The (010) surface plane of monoclinic ordered In0.5Ga0.5Sb (Cm, #8) (5.7 Å film) was studied in r2SCAN+D3(BJ)-ATM, where its density of states within about 0.2 eV of the Fermi energy equals 0.348 states/eV per atom. The (100) surface of WCrSi4 (C2/m) (3.8 Å film) was studied in rev-vdW-DF2 (remark: doubtful), where its density of states within about 0.2 eV of the Fermi energy equals 1.340 states/eV per atom. The (010) surface plane of orthorhombic CuSrBaO3 (Imm2, #44) (6.0 Å film) was studied in GGA-PBE, where its density of states within about 0.2 eV of the Fermi energy equals 0.441 states/eV per atom. The (010) surface plane of monoclinic VTi2Zr3C6 (C2/m, #12) (9.6 Å film) was studied in GGA-PBE, where its density of states within about 0.2 eV of the Fermi energy equals 0.338 states/eV per atom. Within GGA-PBE, a (110) film of LaC2 (about 14 Å thick, with Y for the outermost La) is found to have a density of states within about 0.2 eV of the Fermi energy of 0.324 states/eV per atom. Within GGA-PBE, tetragonal Cu5Ni (P4/mmm, #123) is found to have a density of states within about 0.2 eV of the Fermi energy of 0.462 states/eV per atom. Within GGA-PBE, the (11-20) surface plane of trigonal TaZrCN (P3m1, #156) (7.9 Å film) is found to have a density of states within about 0.2 eV of the Fermi energy of 0.462 states/eV per atom. Within DFT-LDA, tetragonal MnWAs (P4/nmm, #129) is found to have a density of states within about 0.2 eV of the Fermi energy of 0.964 states/eV per atom. The (100) surface plane of tetragonal CuSnO2 (P4/nmm, #129) (5.7 Å film) was studied in revPBE+D3(BJ), where its density of states within about 0.2 eV of the Fermi energy equals 0.398 states/eV per atom. Within WC, the (110) surface plane of tetragonal Ru2TaTi (P4/mmm, #123) (8.7 Å film) is found to have a density of states within about 0.2 eV of the Fermi energy of 0.667 states/eV per atom. The (10-10) surface plane of rhombohedral Zr2CO (R-3m, #166) (5.7 Å film) was studied in GGA-PBE, where its density of states within about 0.2 eV of the Fermi energy equals 0.595 states/eV per atom. The (100) surface plane of orthorhombic ordered FeSe0.5Te0.5 (Pmmn, #59) (7.8 Å film) was studied in vdW-DF-cx, where its density of states within about 0.2 eV of the Fermi energy equals 1.230 states/eV per atom, its spin polarization around the Fermi energy equals -35.26 % and its largest on-site spin moment equals 1.413 μ_B. The (11-20) surface of alpha-Ti (P63/mmc) (7.3 Å film) was studied in GGA-PBE (remark: doubtful), where its density of states within about 0.2 eV of the Fermi energy equals 1.134 states/eV per atom. MnP-type platinum monogermanide (Pnma, #62) was studied in GGA-PBE, where its density of states within about 0.2 eV of the Fermi energy equals 0.242 states/eV per atom. Within r2SCAN+D3(BJ), a sheet of vulcanite CuTe (Pmmn) (2 layers) is found to have a density of states within about 0.2 eV of the Fermi energy of 0.354 states/eV per atom. The (100) surface plane of orthorhombic Cu2Ni (Immm, #71) (5.0 Å film) was studied in GGA-PBEsol (remark: doubtful), where its density of states within about 0.2 eV of the Fermi energy equals 0.772 states/eV per atom. Within r²SCAN, the (11-20) surface plane of trigonal Cu2Ag (P-3m1, #164) (4.0 Å film) is found to have a density of states within about 0.2 eV of the Fermi energy of 0.382 states/eV per atom. The (100) surface plane of tetragonal Cu2SrSb2 (P4/nmm, #129) (9.2 Å film) was studied in r²SCAN, where its density of states within about 0.2 eV of the Fermi energy equals 0.402 states/eV per atom. The (100) surface plane of orthorhombic Ti8CN3 (Cmmm, #65) (10.4 Å film) was studied in DFT-LDA, where its density of states within about 0.2 eV of the Fermi energy equals 0.855 states/eV per atom. The (001) surface of CoPtSi2 (P21) (9.4 Å film) was studied in GGA-PBE, where its density of states within about 0.2 eV of the Fermi energy equals 0.612 states/eV per atom. Within GGA-PBE, the (10-10) surface of RuIr (P-3m1) (9.4 Å film) is found to have a density of states within about 0.2 eV of the Fermi energy of 1.327 states/eV per atom. Within WC, a (111) film of cobalt disilicide (about 12 Å thick) is found to have a density of states within about 0.2 eV of the Fermi energy of 0.531 states/eV per atom. The (010) surface plane of orthorhombic ordered NbAs0.5P0.5 (Imm2, #44) (6.8 Å film) was studied in optB88-vdW, where its density of states within about 0.2 eV of the Fermi energy equals 0.646 states/eV per atom. The (100) surface plane of orthorhombic PtHfSi2 (Pmn21, #31) (4.1 Å film) was studied in GGA-PBE, where its density of states within about 0.2 eV of the Fermi energy equals 0.431 states/eV per atom. Within GGA-PBE, a (0001) film of Ag3Au (about 9 Å thick) (remark: doubtful) is found to have a density of states within about 0.2 eV of the Fermi energy of 0.186 states/eV per atom. The (10-11) surface plane of rhombohedral GST124 (R-3m, #166) (7.6 Å film) was studied in GGA-PBEsol, where its density of states within about 0.2 eV of the Fermi energy equals 0.495 states/eV per atom. The (110) surface plane of B33 NiZr (Cmcm, #63) (12.5 Å film) was studied in GGA-PBEsol, where its density of states within about 0.2 eV of the Fermi energy equals 0.843 states/eV per atom. Within GGA-PBEsol, a (010) film of GaLi2 (about 9 Å thick, with Zn for the outermost Li) is found to have a density of states within about 0.2 eV of the Fermi energy of 0.427 states/eV per atom. Within r2SCAN+rVV10, the (100) surface plane of D023 hafnium trialuminide (4.0 Å film) is found to have a density of states within about 0.2 eV of the Fermi energy of 0.490 states/eV per atom. Within GGA-PBEsol, a (001) film of vanadium monoboride (about 9 Å thick, with W for the outermost V) is found to have a density of states within about 0.2 eV of the Fermi energy of 0.554 states/eV per atom. The (10-10) surface of WMoN2 (P-3m1) (9.8 Å film) was studied in PBE+rVV10L, where its density of states within about 0.2 eV of the Fermi energy equals 0.454 states/eV per atom. Within GGA-PBEsol, the (010) surface of CrFeB2 (Pmc21) (4.1 Å film) (remark: doubtful) is found to have a density of states within about 0.2 eV of the Fermi energy of 0.751 states/eV per atom, a spin polarization around the Fermi energy of 29.03 % and a largest on-site spin moment of 1.966 μ_B.